Computed values

| compound | space group | system | theory | remark | result |
|---|---|---|---|---|---|
| Ba/W-codoped HfO2 in the antipolar Pbca phase, 6.25 cation% Ba and 6.25 cation% W | - | stress-free, one quasi-random Hf28Ba2W2O64 cell | HSE06 on r2SCAN+rVV10 geometries | not checked against measurements | E_HOMO − E_HOMO(polar Pca2_1 phase), anion-aligned 0.21 eV; conduction-band offset relative to the polar Pca21 phase (anion-aligned) -0.16 eV |
| monoclinic ZrO2 | P21/c | Si on Zr's site next to interstitial O, charge +1, at a 3-fold site of O, C1 symmetry, atom: the defect's Si, with 6 O as neighbours | DFT (r2SCAN) | - | maximum eigenvalue of the atom's 3×3 on-site Hessian block (all other atoms frozen) 33.2 eV/Å²; intermediate principal value of the onsite force-constant tensor Φ_ii (all other atoms clamped) 20.7 eV/Å²; on-site IFC (softest axis, other atoms fixed) 18.4 eV/Å² |
| the reaction RhCl(CO)2* → Rh(CO)2* + Cl* on Rh(211) precovered with 7.5 O per nm² | - | 1.07 nm² cell | RPBE//rev-vdW-DF2 | the layer rearranges into a higher form than its reference, and a lower one may exist; the barrier may be too high, as the path starts above the reactants' lowest state | reaction barrier measured from the adsorbed reactant 0.18 eV |
| N1 Ti1 | Fm-3m | rhodium diffusing by the vacancy mechanism, on Ti's site, paired with a vacancy of Ti | DFT (r2SCAN) | this method missed its lab check | activation energy of diffusion at a fixed vacancy concentration 2.79 eV |
| amorphous InGaZnO4 with 6.9 OH per nm² | - | reaction O-H* + SiH2I2 → O-SiH2I* + HI (first ligand exchange), 1.16 nm² cell | r2SCAN+rVV10 | this method missed its lab check on barriers; a higher saddle may lie on the way; one patch of a glass that a learned potential made; the saddle covers only part of the step | forward barrier relative to an intermediate 0.69 eV; relative energy of the TS (separated reactants = 0) -0.51 eV; reverse barrier from an intermediate 1.39 eV; overall ΔE‡ including the desorption step (greatest rise from any state to any that follows it) 1.17 eV |
| Zr-O bond-breaking reaction in wet etching of Zr silicate by aqueous HCl (cluster model ZrF3-OSi(OH)3) | - | 3 further explicit waters, etchant at 1 mol/L, its parts already together, a path on which the metal first binds the new group | ωB97M-V/SMD//B3LYP-D4 | this method missed its lab check; includes the metal's uptake of water; the metal may hold too few waters; forms with a further bridge, which can be much lower, were left out | electronic energy ΔE of the product complex referenced to the free reactants -129.2 kJ/mol |
| bare Si(111)-(2×2) with adatoms and rest atoms | - | etch step CHF3(g) → CF2 (on 2 Si) + F (on 1 Si) + H (on 1 Si), with the surface's Si-Si parted (CHF3 breaking its C-F bond), 1.54 nm² cell | r2SCAN+rVV10 | not checked against measurements | activation energy from the adsorbed state 0.94 eV; transition-state energy vs. reactants at infinite separation 0.66 eV; barrier height for the reverse reaction 3.55 eV; effective barrier, defined as the largest rise from any state to a later state 0.94 eV |
| amorphous SiO2 with 4.1 × 10¹⁴ Si-CH3 groups/cm² | - | etch step (*O)2Si(CH3)2 + HF(g) + NH3(g) → (*O)2SiF(CH3) + CH4(g) + NH3(g) (HF replacing CH3, with NH3 as the proton's relay), at the Si that starts bonded to O at 1.64, O at 1.65, C at 1.84 and C at 1.85 Å, whose 1.84 Å bond breaks, 1.45 nm² cell | transition-state theory on HSE06-D3(BJ)//r2SCAN+rVV10 with a ωB97M-V cluster correction | r2SCAN+rVV10 missed its lab check on barriers; a higher saddle may lie on the way; may include the release of crowding strain; one patch of a glass that a learned potential made; one site of one small amorphous model | log₁₀ of the surface reaction rate constant k (s⁻¹) from the adsorbed state at 25 °C -16.0; log₁₀ of the surface reaction rate constant k (s⁻¹) from the adsorbed state at 250 °C -4.3; log₁₀ of the surface reaction rate constant k (s⁻¹) from the adsorbed state at 600 °C 1.9 |
| AlMe2(OiPr) adsorbed on bare wurtzite ZnO(10-10) | - | coverage 0.75 per nm², intact | RPBE-D3//r2SCAN+rVV10 | not checked against measurements; counts from the monomer, though the vapour can be largely dimers | binding energy to the surface (negative if bound) -3.01 eV |
| wurtzite AlN | P63mc | B on Al's site next to Zr on Al's site, charge +1, atom: N with 1 B at 1.68 Å, 2 Al at 1.94 to 1.95 Å and 1 Zr at 2.07 Å, 1.7 Å from the defect | r2SCAN ΔSCF | such values missed their lab check | N 1s core-level shift relative to the perfect crystal 0.64 eV; N 1s initial-state CLS vs. defect-free bulk 0.97 eV; final-state relaxation contribution to the N 1s BE shift from the perfect-lattice value -0.33 eV |
| the aqueous cleavage of the Si-O bond of Si(OH)3-OB(OH)2 (a cluster model of borosilicate glass) by F⁻ with NH4⁺ | - | 3 further explicit waters, etchant at 1 mol/L, its parts already together, associative path | PBE0-D3(BJ)/SMD//B3LYP-D4 | this method missed its lab check; the change with temperature is unreliable | log10 of the Eyring rate constant per bond (s⁻¹) at 80 °C and 1 M preassociated etchant 3.6 |
| indium zinc oxide (amorphous, 2 In per 1 Zn) | - | O atom (bonded to 3 In and 1 Zn; 3.23 Å from the defect) at an O vacancy (charge +2; the missing O was bonded to 2 In and 1 Zn; nearest metals In at 2.4 Å, Zn at 2.6 Å, In at 2.8 Å, In at 3.0 Å and In at 3.1 Å) | DFT (r2SCAN) | not checked against measurements; a learned potential made the glass; without the cell's charged background, about 0.2 eV higher per unit of positive charge; with the core hole its sign may differ | O 1s XPS binding energy shift (initial-state approximation) referenced to the mean of all O sites in the defect-free film 0.09 eV; initial-state ΔBE(O 1s) vs. the same atom without the defect 0.12 eV |
| reaction Al(CH3)* → Al* + CH3* on Al-terminated Al3Ti(110) precovered with 5.7 Al(CH3) per nm² | - | 1.4 nm² cell | rev-vdW-DF2 | this method puts whole depositions too far uphill; the layer rearranges into a lower form than its reference; the layer has a lower arrangement that the search missed; the search may have missed a lower arrangement of the layer | reaction energy with each species adsorbed separately -0.02 eV |
| A-type La2O3 | - | complex of an oxygen vacancy defect and a strontium substitutional on lanthanum, in its lowest form at each charge | hybrid DFT (HSE06) | the supercell may bias an open shell's anisotropy; not checked against measurements | lowest principal value of the force dipole tensor at defect charge q = 0 (positive when it dilates the crystal) 2.9 eV; median of the three elastic dipole tensor eigenvalues for the defect with charge 0 (positive when the crystal tends to expand) 6.1 eV; largest eigenvalue of the defect force-dipole tensor at charge 0 (positive when the defect expands the lattice) 6.9 eV |
| oxygen vacancy (V_O) in amorphous indium gallium zinc oxide with In:Ga:Zn = 3:1:2 | - | 168-atom sample no. 2 | HISS | a learned potential made the glass; not checked against measurements | activation energy for long-range migration out of the deepest trap site, charge +2 1.23 eV |
| bilayer of GaSe-type Ga2SeTe (Se-Ga-Ga-Te from the bottom) on GaSe-type Ga2SeTe (Te-Ga-Ga-Se from the bottom) sliding from AbbA BaaB to AbbA CbbC stacking | - | sites lettered from the bottom, anions in capitals | rev-vdW-DF2 | not checked against measurements; sensitive to the choice of valence shells | interlayer binding energy (in AbbA CbbC stacking) 15.94 meV/Å²; interlayer sliding barrier from the AbbA CbbC stacking 26.32 meV per unit cell; sliding barrier per area (out of AbbA CbbC stacking) 1.952 meV/Å²; per-cell sliding energy barrier out of AbbA BaaB stacking 12.23 meV per unit cell; peak interlayer shear stress (out of AbbA CbbC stacking) 413 MPa |
| α-Al2O3 | R-3c | S on O's site, charge +1, spin 1/2, about C2 symmetry, nucleus: Al with 6 O at 1.84 to 2.06 Å, 4.74 Å from the atom with the most spin, mean of 2 alike | PBEsol on HSE06 geometries | this charge is never the stable one; the isotropic part lacks core polarization | ²⁷Al isotropic hyperfine coupling constant 4.00 MHz; ²⁷Al anisotropic hyperfine constant b (A∥ = a + 2b) 1.19 MHz |
| substitutional hydrogen on an oxygen site, H_O, in amorphous indium gallium tin oxide (In:Ga:Sn = 4:1:1) | - | mean over sites | HSE06 + transition-state theory with r2SCAN prefactors | a learned potential made the glass; not checked against measurements; in r2SCAN it would probably ionise first at some sites | common logarithm of the jump frequency in s⁻¹ for the lowest-barrier H migration step among metal cations, charge state +1, at 100 °C -11.5; common logarithm of the jump frequency in s⁻¹ for the lowest-barrier H migration step among metal cations, charge state +1, at 250 °C -4.5; common logarithm of the jump frequency in s⁻¹ for the lowest-barrier H migration step among metal cations, charge state +1, at 400 °C -0.5 |
| wet-etch step in which aqueous OH⁻ breaks the Si-N bond of the SiCN cluster model SiF3-N(CH3)SiH3 | - | 3 further explicit waters, etchant at 1 mol/L, an alternative to the lowest path found, associative path | ωB97M-V/C-PCM//B3LYP-D4 | this method missed its lab check; ωB97M-V's Si-N barriers are far below those from measured etch rates | activation free energy at 25 °C (largest rise from the reactants or any earlier minimum) 49.2 kJ/mol |
| β-Ga2O3 | - | selenium substitutional on oxygen, charge +1, spin 1/2, on the O site with 3 Ga at a mean 1.91 Å, about C1 symmetry, nucleus: Se with 3 Ga at 2.32 to 2.51 Å and 1 O at 2.56 Å, part of the defect and with the most spin | r2SCAN on HSE06 geometries | this charge is never the stable one; the isotropic part lacks core polarization; in a test radical the isotropic part was over 25% off the all-electron value | isotropic ⁷⁷Se hyperfine coupling constant 301 MHz; ⁷⁷Se anisotropic HFCC A_dip (A∥ = A_iso + 2A_dip) 298 MHz |
| amorphous In-Ga-Zn-O (In:Ga:Zn = 2:3:1) | - | 13 O atoms (those within 4 Å of the defect) at an O vacancy (charge 0; the missing O was bonded to 1 In and 2 Ga; nearest metals In at 1.6 Å, Ga at 1.8 Å, Ga at 2.1 Å, In at 2.9 Å and In at 3.6 Å) | DFT (r2SCAN) | not checked against measurements; a learned potential made the glass | mean initial-state chemical shift in O 1s binding energy with respect to the same sites in the defect-free host 0.03 eV |
| hydroxylated anatase TiO2(001), with 4.7 terminal OH per nm² | - | band of the torsion of OH bonded to Ti (the lower in wavenumber of 2 such; 2 modes per cell), 1.3 nm² cell | r2SCAN+rVV10 | not checked against measurements; the real surface's full reconstruction is left out | out-of-plane IR intensity per cell 80 km/mol |
| Al1 Os1 | Pm-3m | palladium substitutional on osmium, rich limits set by the pure elements or spontaneous vacancies, ignoring other compounds | RPBE on r2SCAN geometries | not checked against measurements | solution energy of Pd under Os-rich conditions, relative to bulk Pd -1.11 eV; solution energy of Pd under Al-rich conditions, relative to bulk Pd -1.84 eV |
| hydrogenated a-C containing 36 atom % H (C96H54 supercell) | - | reaction C-C + HBr → C-Br + H-C of one molecule with one C-C bond, at one 1.58 Å bond picked for a low transition state, with the attacked C bonded to 4 C, and the leaving C to 1 H and 2 C at angles of 110° and 125° to the bond | rev-vdW-DF2 on r2SCAN+rVV10 geometries | barely checked against measurements; the glass is a bond-switching model; probably about 0.2 eV too low, to judge by coupled cluster on molecules; the molecule is no longer intact at the start; a higher saddle may lie on the way | barrier height from the molecule's lowest-energy configuration adjacent to the bond 1.78 eV |